{"formula": "La-doped monoclinic ZrO2 (P21/c) with La on 6.25% of cation sites and charge-compensating vacancies on 1.56% of O sites", "case": "+2% biaxial strain relative to the polar phase's (001) plane, lowest-energy orientation for this phase, one Zr30La2O63 SQS cell", "xc": "r2SCAN+rVV10", "remark": "not checked against measurements", "⟨ε^S⟩, static relative permittivity": 20.7, "static out-of-plane κ at fixed strain, long and twofold axes in the film plane": 23.6, "mean optical dielectric constant": 4.82, "smallest principal value of εr^S (static)": 17.7, "median principal value of the static relative permittivity tensor, constant strain": 21.0, "highest principal static relative permittivity at constant strain": 23.6}
{"formula": "tetragonal (P42/nmc) ZrO2 with Ca on 3.12% of the cation sites and compensating vacancies on 1.56% of the O sites", "case": "clamped to the polar phase's (111) plane at 0% biaxial strain, in its own lowest orientation, one quasi-random Zr31CaO63 cell", "xc": "r²SCAN", "remark": "the same calculation in r2SCAN+rVV10 missed its lab check", "⟨ε^S⟩, static relative permittivity": 54.1, "out-of-plane static permittivity at fixed strain, fourfold axis about 55° from the film normal": 52.1, "smallest principal value of εr^S (static)": 19.6, "median principal value of the static relative permittivity tensor, constant strain": 69.7, "highest principal static relative permittivity at constant strain": 72.9}
{"formula": "Pb-doped monoclinic HfO2 (P21/c) with Pb on 6.25% of cation sites and charge-compensating vacancies on 3.12% of O sites", "case": "zero pressure, one Hf30Pb2O62 SQS", "xc": "r²SCAN", "⟨ε^S⟩, static relative permittivity": 18.8, "smallest principal value of εr^S (static)": 16.2, "median principal value of the static relative permittivity tensor, constant strain": 19.3, "highest principal static relative permittivity at constant strain": 20.9}
{"formula": "Hf0.5Zr0.5O2 (Pca2₁)", "case": "(111) thin film under 0% biaxial strain, one quasirandom Hf16Zr16O64 supercell", "xc": "r²SCAN", "remark": "not checked against measurements", "⟨ε^S⟩, static relative permittivity": 23.6, "static dielectric constant normal to the film at fixed strain": 23.7, "mean optical dielectric constant": 4.88, "long-axis (a) static dielectric constant, strain-clamped": 20.5, "static relative permittivity εr along the b axis at constant strain": 25.8, "ε33^S (static, polar axis c)": 24.5}
{"formula": "Ce-doped monoclinic HfO2 (space group P21/c), 6.25% of cation sites, with the dopants filling adjacent cation planes one after another normal to the b axis of the polar phase", "case": "Hf30Ce2O64 periodic cell, no epitaxial constraint, relaxed lattice", "xc": "r²SCAN", "⟨ε^S⟩, static relative permittivity": 18.6, "smallest principal value of εr^S (static)": 15.5, "median principal value of the static relative permittivity tensor, constant strain": 19.2, "highest principal static relative permittivity at constant strain": 21.1}
{"formula": "P42/nmc-phase ZrO2 whose cation sites are 6.25% Lu and whose O sites are 1.56% vacant, the vacancies compensating the dopant", "case": "0% biaxial strain relative to the polar phase's (001) plane, lowest-energy orientation for this phase, one Zr30Lu2O63 SQS cell", "xc": "LDA", "remark": "the same calculation in r2SCAN+rVV10 missed its lab check", "⟨ε^S⟩, static relative permittivity": 40.7, "out-of-plane static permittivity at fixed strain, fourfold axis in plane": 50.5, "smallest principal value of εr^S (static)": 21.4, "median principal value of the static relative permittivity tensor, constant strain": 47.3, "highest principal static relative permittivity at constant strain": 53.5}
{"formula": "t-phase HfO2 (space group P42/nmc) with 12.5 cation% La and 12.5 cation% Nb", "case": "zero pressure, one Hf24La4Nb4O64 SQS", "xc": "r²SCAN", "remark": "the same calculation in r2SCAN+rVV10 missed its lab check; the tetragonal cell is distorted, and is tetragonal only on average", "⟨ε^S⟩, static relative permittivity": 29.2, "smallest principal value of εr^S (static)": 20.0, "median principal value of the static relative permittivity tensor, constant strain": 30.5, "highest principal static relative permittivity at constant strain": 37.2}
{"formula": "HfO2 with the tetragonal P42/nmc structure", "case": "pinned to the (001) surface mesh of the polar phase at -2% biaxial strain, own lowest-energy film orientation", "xc": "PBEsol", "remark": "the same calculation in r2SCAN+rVV10 missed its lab check; functionals disagree widely", "⟨ε^S⟩, static relative permittivity": 79.5, "static εr normal to the film (constant strain, C4 axis along the film normal)": 17.6, "smallest principal value of εr^S (static)": 17.6, "median principal value of the static relative permittivity tensor, constant strain": 85.0, "highest principal static relative permittivity at constant strain": 136.0}
{"formula": "defective monoclinic HfO2 (P21/c) containing non-charge-compensated O vacancies, 1.56% of O sites", "case": "in its most stable orientation for a coherent match to the (001) plane of the polar polymorph under -2% biaxial strain, Hf32O63 supercell", "xc": "LDA", "remark": "not checked against measurements", "⟨ε^S⟩, static relative permittivity": 16.8, "static permittivity normal to the film at fixed strain, with its long axis along the film's normal and its twofold axis in the film's plane": 14.2, "mean optical dielectric constant": 5.21, "smallest principal value of εr^S (static)": 13.9, "median principal value of the static relative permittivity tensor, constant strain": 17.6, "highest principal static relative permittivity at constant strain": 18.9}
{"formula": "monoclinic (P21/c) Hf0.5Zr0.5O2 with N on 6.25% of the anion sites and compensating vacancies on 3.12% of the O sites", "case": "stress-free, one quasi-random Hf16Zr16O58N4 cell", "xc": "PBEsol", "⟨ε^S⟩, static relative permittivity": 19.1, "smallest principal value of εr^S (static)": 16.6, "median principal value of the static relative permittivity tensor, constant strain": 20.1, "highest principal static relative permittivity at constant strain": 20.6}
{"formula": "Gd-doped monoclinic Hf0.5Zr0.5O2 (P21/c) with Gd on 12.5% of cation sites and charge-compensating vacancies on 3.12% of O sites", "case": "+2% biaxial strain relative to the polar phase's (001) plane, lowest-energy orientation for this phase, one Hf14Zr14Gd4O62 SQS cell", "xc": "r²SCAN", "remark": "not checked against measurements", "⟨ε^S⟩, static relative permittivity": 18.9, "static out-of-plane κ at fixed strain, long and twofold axes in the film plane": 21.1, "mean optical dielectric constant": 4.57, "smallest principal value of εr^S (static)": 16.5, "median principal value of the static relative permittivity tensor, constant strain": 19.2, "highest principal static relative permittivity at constant strain": 21.1}
{"formula": "monoclinic (P21/c) Hf0.5Zr0.5O2 with Ni on 9.38% of the cation sites and compensating vacancies on 4.69% of the O sites", "case": "stress-free, one quasi-random Zr15Hf14Ni3O61 cell", "xc": "r2SCAN+rVV10", "⟨ε^S⟩, static relative permittivity": 17.6, "smallest principal value of εr^S (static)": 15.0, "median principal value of the static relative permittivity tensor, constant strain": 18.3, "highest principal static relative permittivity at constant strain": 19.4}
{"formula": "t-phase HfO2 (space group P42/nmc) with 6.25 cation% Y and 6.25 cation% Nb", "case": "zero pressure, one Hf28Y2Nb2O64 SQS", "xc": "r²SCAN", "remark": "the same calculation in r2SCAN+rVV10 missed its lab check; the tetragonal cell is distorted, and is tetragonal only on average; the cell is held, and may deform if free", "⟨ε^S⟩, static relative permittivity": 44.3, "smallest principal value of εr^S (static)": 20.2, "median principal value of the static relative permittivity tensor, constant strain": 49.2, "highest principal static relative permittivity at constant strain": 63.5}
{"formula": "Y-doped monoclinic ZrO2 (P21/c) with Y on 12.5% of cation sites and charge-compensating vacancies on 3.12% of O sites", "case": "+2% biaxial strain relative to the polar phase's (001) plane, lowest-energy orientation for this phase, one Zr28Y4O62 SQS cell", "xc": "r2SCAN+rVV10", "remark": "not checked against measurements", "⟨ε^S⟩, static relative permittivity": 19.4, "static out-of-plane κ at fixed strain, long and twofold axes in the film plane": 21.5, "mean optical dielectric constant": 4.69, "smallest principal value of εr^S (static)": 16.9, "median principal value of the static relative permittivity tensor, constant strain": 19.7, "highest principal static relative permittivity at constant strain": 21.5}
{"formula": "monoclinic (P21/c) ZrO2 with N on 3.12% of the anion sites and H on 3.12% of the anion sites", "case": "Zr32O60N2H2 periodic cell, no epitaxial constraint, relaxed lattice", "xc": "LDA", "⟨ε^S⟩, static relative permittivity": 19.2, "smallest principal value of εr^S (static)": 16.2, "median principal value of the static relative permittivity tensor, constant strain": 20.1, "highest principal static relative permittivity at constant strain": 21.2}
{"formula": "(In + Sb)-doped rutile TiO2 (8-f.u. cell, Ti sites substituted with 1 In and 1 Sb)", "case": "clamped single-domain crystal at 0 K, lowest-energy atomic arrangement found, optimized at zero stress, space group Cm, referred to ideal rutile axes a ≤ b", "xc": "r2SCAN+rVV10 with PBEsol's Born charges and ε∞", "remark": "this method missed its lab check; the cell is polar, so this may be a frozen ferroelectric's response; undoped rutile TiO2 comes out much too soft", "isotropic average of the static dielectric tensor": 106, "static relative permittivity along the a axis": 84.6, "static dielectric tensor component εbb": 84.6, "εc(0)": 150}